First-principles data

formula	space group	system	theory	remark	result
bare rutile SnO2(110)	-	ordered monolayer of the phosphonic acid C10H6F17O3P (R-PO(OH)2 → RPO3H* + H*, R = 1H,1H,2H,2H-perfluorodecyl, H* on a surface anion)	r2SCAN+rVV10 on rev-vdW-DF2 geometries	not checked against measurements; sensitive to the slab's thickness; a small difference, which magnifies errors; at one density or more, protons moved, so the layer isn't quite the equation's product	energy change per molecule added on taking the packing density from 1.86 to 2.33 per nm² (negative if energy is released) -4.8 eV
clean Mo(110)	-	band of the antisymmetric Co-C stretch of CH bonded to two C and Co (one mode per cell) at the reacting site after the step CoCp(CO)2 → Co(C5H5)(CO)* + CO*, supercell cross-section 1.1 nm²	rev-vdW-DF2	such values missed their lab check in r2SCAN+rVV10; the product may have lower forms	harmonic vibrational frequency 349 1/cm
antiparallel-oriented AlTe bilayer (GaSe-type), AbbA-CbbC	-	stacking listed bottom to top, anions in uppercase	HSE06 on r2SCAN+rVV10 geometries	not checked against measurements	calculated electronic band gap 2.0 eV
wurtzite GaN	P63mc	F on N's site next to P on N's site, charge +1, spin 1/2, about C1 symmetry, nucleus: Ga with 4 N at 1.94 to 1.95 Å, 3.14 Å from the atom with the most spin	r2SCAN on HSE06 geometries	this charge is never the stable one; the isotropic part lacks core polarization; in a test radical the isotropic part was over 25% off the all-electron value	⁶⁹Ga isotropic hyperfine coupling 54.7 MHz; dipolar hyperfine coupling T(⁶⁹Ga) (A∥ = A_iso + 2T) 3.36 MHz
α-cristobalite SiO2(101) surface with 4.9 single silanol groups/nm²	-	reaction O-GaEt2* + H → O-GaEt(CH2CH2)* + H2 (hydrogen abstraction by a radical; following O-H* + GaEt3 → O-GaEt2* + C2H6; the grafted Ga is bonded to one O and one OH of the surface), slab area 1.63 nm² per cell	rev-vdW-DF2//r2SCAN+rVV10	not checked against measurements	reaction energy from separated reactants to separated products -0.43 eV; energy of reaction with all products still adsorbed, relative to the isolated reactants -0.45 eV; energy required to desorb the gaseous product 0.03 eV
CHC(O)CC(CH)O adsorbate on Ir(100)	-	-	rev-vdW-DF2	-	minimum adsorbate–surface C–Ir distance 2.07 Å; length of the C–H bond in the adsorbed state 1.10 Å; maximum C–C bond distance in the adsorbate 1.52 Å; length of the C–O bond in the adsorbed state 1.22 Å
clean Pd(111)	-	ordered monolayer of the thiol C4H10S (R-SH → RS* + ½ H2, R = butyl), 5.09 molecules/nm², 1 per cell	rev-vdW-DF2	not checked against measurements; r2SCAN+rVV10's magnetism here may be an artefact	reaction energy per molecule relative to the uncoated surface and gas-phase molecules (negative = favorable) -1.74 eV; reaction energy per unit area relative to the uncoated surface and gas-phase molecules (negative = favorable) -8.8 eV/nm²; Φ_bare 5.57 eV
ZrSi2	Cmcm	C49 phase (c < a < b setting), uniaxial tension along [010], lateral stresses relaxed	PBEsol	-	true stress σ at a tensile strain of 1% 1.57 GPa; true stress σ at a tensile strain of 2.5% 3.77 GPa; true stress σ at a tensile strain of 5% 7.24 GPa; true stress σ at a tensile strain of 7.5% 10.4 GPa; true stress σ at a tensile strain of 10% 13.0 GPa; true stress σ at a tensile strain of 12.5% 15.5 GPa
grain-boundary diffusion of P along the Σ11 (113)[1-10] symmetric tilt boundary of fcc Cu	-	-	r2SCAN	this method missed its lab check	segregation energy from the Cu lattice interior, most stable bulk site as reference (negative = stable segregation) -0.24 eV
Si2H6* dissociation to 2 SiH3* on the Si termination of TaSi2(10-12), precovered with 11.8 Si per nm²	-	cell cross-section 1.53 nm^2	rev-vdW-DF2	this method missed its lab check on clean surfaces' barriers	E_a from the adsorbed reactant 0.96 eV; reverse barrier referenced to the products adsorbed separately 2.25 eV; transition-state energy relative to the gas-phase reactant 0.49 eV
amorphous Ga-Zn mixed oxide with a molar Ga-to-Zn ratio of 5:1	-	O atom (bonded to 1 Ga and 2 Zn at 1.79 to 1.91 Å), defect-free, melt-quenched sample 7	r2SCAN	such values missed their lab check; a learned potential made the glass	electric quadrupole coupling constant C_Q of the O-17 nucleus 6.10 MHz; asymmetry parameter η of the electric field gradient tensor 0.22
Si(001)–Al2O3 interface	-	O atom (bonded to 2 Si at 1.74 to 1.75 Å and 1 Al at 2.05 Å; 3.2 Å from the defect's centre; 0.1 Å into the amorphous Al2O3 from the interface) at an O vacancy (charge +2; 2.8 Å into the amorphous Al2O3 from the interface) in a stack	PBEsol ΔSCF on HSE06 geometries	atoms' shifts narrowly missed their lab check; one small model of the interface; includes a wider rearrangement of the stack; not converged with the cell's size	oxygen 1s binding energy minus its average over the interior of the amorphous Al2O3 lacking the defect 1.03 eV; initial-state contribution to the O 1s core-level shift relative to the mean line position inside defect-free amorphous Al2O3 1.98 eV
4H-SiC	-	Cl_C–P_Si, 4H polytype, charge +1, Cs symmetry, local vibrational mode: the 3rd highest of 3, mostly of atoms other than the defect's P, in a phonon gap	r2SCAN	its lab check passed, but had no case like this	harmonic frequency 672 1/cm; harmonic LVM frequency ω with ¹³C instead of ¹²C at one C neighbor 1.81 Å from the defect P atom 656 1/cm
vacancy-containing ZrO2, antipolar o-phase (Pbca), 1.56% of O lattice sites unoccupied without compensation	-	lattice-matched to the (111) plane of the polar phase at -2% biaxial strain, in its own lowest-energy orientation, Zr32O63 supercell	HSE06 on r2SCAN+rVV10 geometries	not checked against measurements	total energy difference with respect to the Pca2_1 ferroelectric film -15.6 meV per formula unit
reaction Rh(CH2CHCHCH2)(Cp)* → Rh(CH2CHCHCH2)* + (Cp)* on Rh(100)	-	-	harmonic transition-state theory on rev-vdW-DF2	this method missed its lab check on barriers; it probably has a faster way to split	log10 of the reverse rate constant in s⁻¹ at 300 °C, per site at unit coverages -0.1; log10 of the reaction probability per gas-surface collision at 300 °C 0.0
Si(100)-(2×1), with one F on each dimer atom	-	etch step (*Si)2SiF2 + Br(g) → (*Si)SiBrF2 + *Si• (Br• breaking the Si-Si back bond; once the site has reacted with 1 F2), 1.18 nm² cell	HSE06-D3(BJ)//r2SCAN+rVV10 with a CCSD(T) cluster correction	not checked against measurements; the path was followed in a higher electronic state; without the halogen atom's spin-orbit coupling	energy change from the separated reactants to the product -1.31 eV
Al(N(CH3)2)(iPr-amd) adsorbed on Al/Cu-terminated η2-CuAl(001) (axes b < c < a)	-	iPr-amd: N,N'-diisopropylacetamidinate	optB88-vdW//rev-vdW-DF2	the same calculation in rev-vdW-DF2 missed its lab check	formation energy relative to Al(s), CH4(g), NH3(g) and H2(g) 4.89 eV
amorphous Ga-Zn mixed oxide with a molar Ga-to-Zn ratio of 1:1	-	O atom (bonded to 3 Ga at 1.86 to 1.94 Å), defect-free, melt-quenched sample 4	r2SCAN	such values missed their lab check; a learned potential made the glass	electric quadrupole coupling constant C_Q of the O-17 nucleus 5.69 MHz; asymmetry parameter η of the electric field gradient tensor 0.12
bare α-Al2O3(1-102)	-	ordered monolayer of C6H6O (R-OH → RO* + H*, R = phenyl, H* on a surface anion), 4.11 molecules per nm², 2 per cell	rev-vdW-DF2	this kind of calculation missed its lab check; such changes were mostly too negative	Φ_coated − Φ_uncoated (step in E_vac at zero band bending) -0.21 eV
hydroxylated monoclinic ZrO2(-111) surface (4.5 bridging OH/nm²)	-	C atom (bonded to H, 2 C and Ru; one of 4 alike) of intact adsorbed tricarbonyl(1,3-cyclohexadiene)ruthenium, adsorbed at a surface density of 0.75 × 10¹⁴ per cm²	r2SCAN ΔSCF on r2SCAN+rVV10 geometries	not checked against measurements	core-level C 1s binding-energy shift (relative to C bonded to H, 2 C and Ru in gaseous Ru(chd)(CO)3, a mean over 4 such atoms) -0.83 eV; initial-state part of the C 1s shift (relative to C bonded to H, 2 C and Ru in gaseous Ru(chd)(CO)3, a mean over 4 such atoms) 0.19 eV; final-state (screening) part of the C 1s shift (relative to C bonded to H, 2 C and Ru in gaseous Ru(chd)(CO)3, a mean over 4 such atoms) -1.02 eV
rutile GeO2	P42/mnm	Rh on Ge's site, net spin 1 μB at charge 0 and 0 μB at charge -1	HSE06	such barriers missed their lab check, and real ones can be far lower	classical activation energy for electron capture at charge 0, from the CC diagram 0.41 eV; non-radiative electron-capture barrier by Marcus theory, starting from charge state 0 0.42 eV; classical hole capture barrier at charge -1 from the configuration coordinate diagram 0.51 eV; ΔE_b for h⁺ capture (Marcus), initial charge state -1 0.48 eV
perovskite BaTiO3 with 1 Mg and 2 Nb both substituting for Ti per 8 formula units	-	stress-free monoclinic Cm phase, most stable ordering found, pseudocubic frame with a ≤ b ≤ c	LDA	not checked against measurements; includes local shifts around the defects	polar displacement parallel to a averaged over titanium sites 0.077 Å; mean Ti polar displacement along the b axis 0.077 Å; site-averaged Ti polar displacement δ_c 0.056 Å
the gas-phase reaction Rh(Me-amd)(C2H4)2 + H2 → RhH(C2H4)2 + HMe-amd	-	Me-amd: N,N'-dimethylacetamidinato	transition-state theory on r2SCAN-D4//PBE0-D3(BJ)	not checked against measurements; the saddle lies below the separated products; oxidative addition wasn't searched	log10(k′/s⁻¹), with k′ the pseudo-first-order rate constant at 100 Pa co-reactant and 300 °C -2.4; log10(k′/s⁻¹), with k′ the pseudo-first-order rate constant at 100 Pa co-reactant and 400 °C -1.6
reaction Ti(N(CH3)2)3(Cp)* + H* → Ti(N(CH3)2)2(Cp)* + HN(CH3)2* on Si/Ti-terminated C54-TiSi2(131) (axes a < b < c)	-	-	optB88-vdW//rev-vdW-DF2	the same calculation in rev-vdW-DF2 missed its lab check; an adsorbate's ring lies on the surface, and has nearly left its metal; only an estimate, as no saddle converged	E_act vs. separately adsorbed reactants 1.12 eV
a-InGaZnO (In:Ga:Zn = 3:1:2)	-	O atom (bonded to 1 In, 1 Ga and 1 Zn; to 1 Ga and 2 Zn without the defect; 2.56 Å from the defect) at an O vacancy holding two H (charge 0; as two H on metals; the missing O was bonded to 2 In, 1 Ga and 1 Zn; nearest metals In at 2.0 Å, In at 2.2 Å, Ga at 2.3 Å, Zn at 2.8 Å and Ga at 3.3 Å)	LAK on r2SCAN geometries	such values missed their lab check; a learned potential made the glass; includes a lasting rearrangement of the glass	electric quadrupole coupling constant C_Q of the O-17 nucleus 4.30 MHz
(101)-oriented TiO2/GeO2 superlattice in the rutile structure	-	period: 3 + 1 cation planes, stress: zero, space group: P21/c	r2SCAN+rVV10	not checked against measurements	average bond length d_av of Ti 1.947 Å; minimum first-shell bond length R_min of Ti 1.870 Å; effective CN of Ti atoms 5.9; largest deviation of Ti from its ideal lattice site 0.13 Å; average bond length d_av of Ge 1.903 Å; minimum first-shell bond length R_min of Ge 1.869 Å
RhSi	Pnma	In_Rh defect, chemical potentials bounded by the elemental phases or spontaneous vacancy formation, competing compounds not considered	RPBE on r2SCAN geometries	not checked against measurements	defect formation energy of dissolved In, Rh-rich chemical potentials, bulk In reference 3.01 eV; defect formation energy of dissolved In, Si-rich chemical potentials, bulk In reference 1.43 eV
ordered GeSe0.25S0.75	P-1	O_Se defect, atomically ordered alloy, each species in equilibrium with its pure elemental phase	rev-vdW-DF2 with HSE06 band edges	not checked against measurements	E_form (E_F at midgap) -1.51 eV; favoured charge state with the Fermi energy at the middle of the band gap 0.00 e
A-type La2O3	-	Y_La–O_i, charge 0, at a 6-fold site of O, C1 symmetry, local vibrational mode: the only one, mainly a stretch of O-O	HSE06 at r2SCAN's lattice	its lab check passed, but had no case like this	harmonic frequency 1017 1/cm
WN	Pm-3m	Ge impurity, chemical potentials bounded by the elemental phases or spontaneous vacancy formation, competing compounds not considered	optB86b-vdW on r2SCAN geometries	not checked against measurements	equilibrium activation energy for diffusion by the interstitial mechanism, relative to its most stable site (W-rich limit) 4.82 eV; equilibrium activation energy for diffusion by the interstitial mechanism, relative to its most stable site (N-rich limit) 4.82 eV
O dangling bond (backed by one Si) with Cl in place of the O near the interface of SiO2 on Si(001) (model 2)	-	3.8 Å from interface 2 on the amorphous SiO2 side	r2SCAN	one site in one model; shallow levels aren't counted	stable charge state throughout the Si band gap 0.00 e
hydroxylated (010) surface of β-Ga2O3 with OH densities of 5.8 nm⁻² (terminal) and 5.8 nm⁻² (bridging)	-	O atom (in C4H10AlO; bonded to C and Al, and to Ga of the surface; accepting an H bond from O) of the adsorbed product of the step O-H* + AlMe2(OiPr) → O-AlMe(OiPr)* + CH4, adsorbed at a surface density of 0.73 × 10¹⁴ per cm²	r2SCAN ΔSCF on r2SCAN+rVV10 geometries	not checked against measurements; the product may have lower forms	O 1s BE shift (ref. O bound to C and Al in DMAI vapor) -0.23 eV; initial-state part of the O 1s shift (relative to O bonded to C and Al in gaseous AlMe2(OiPr)) 1.18 eV; final-state (screening) part of the O 1s shift (relative to O bonded to C and Al in gaseous AlMe2(OiPr)) -1.41 eV